| Formula | Space group | System | Functional | Remark | Result |
|---|---|---|---|---|---|
| monoclinic BiAuPbSe3 | P21/m | - | PET-OMat-S (machine-learned potential) | without LO-TO splitting | highest phonon wavenumber at q = 0 (without LO–TO splitting) 197 cm-1 |
| trigonal discandium carbide (Sc2C) | P-3m1 | P = 16 GPa | DFT-r2SCAN | doubtful: two programs disagree under PBEsol | k (589 nm) 1.817 |
| tetragonal PuNTe | P4/nmm | - | HSE12 | - | highest spin magnetic moment among all atomic sites 3.651 Bohr magnetons |
| monoclinic C2H6Mg | P21/c | - | rVV10 | - | atomic volume 8.9 Å³ per atom |
| tetragonal Mg4CsSbAs2 | P4/mmm | (100)-plane biaxial strain: +2%, cell clamped out of plane | DFT-HSE06 | doubtful: two programs disagree under PBEsol | hole effective mass (harmonic mean over directions) 0.407 m_0 |
| tetragonal GaScAg2S4 | I-42m | - | WC | doubtful | hole effective mass (harmonic mean over directions) 1.042 m_0 |
| CuCdGe2As4 | I-4 | -2.4% biaxial strain in the (001) plane | PET-MAD-S 1.6 (machine-learned potential) | - | atomic volume 22.7 Å³ per atom |
| CaHfS3 | R-3 | - | DFT-r2SCAN | - | median optical transition energy E_med 5.802 eV |
| YAlN2 | C2/m | - | DFT-r2SCAN | - | conduction-band effective mass 0.37 m_0 |
| orthorhombic Sn2InAg4Sb | Pmm2 | - | DFT-HSE06 | - | average DOS within approximately ±0.2 eV of the Fermi level 0.351 states/eV per atom |
| trigonal RhLiNa2H6 | P-3m1 | - | r²SCANh | - | theoretical direct band gap 4.248 eV |
| monoclinic InNa5F8 | C2/m | - | DFT-PBEsol | doubtful: it relaxed to a cell whose proportions differ from the given one's by over 8% | E_form -2.66 eV per atom |